1. monoclinic BeBr4CsLi [P2_1/m]: r²SCAN+rVV10 occupation n_5p per Cs atom 6.0, centroid of the occupied Cs 5p PDOS (E_VBM = 0) -7.08 eV, occupation n_4p per Br atom 5.5, centroid of the occupied Br 4p PDOS (E_VBM = 0) -1.82 eV
2. triclinic H18N6S7Sb4Zn [P-1]: r²SCAN+rVV10 bulk elastic modulus 20 GPa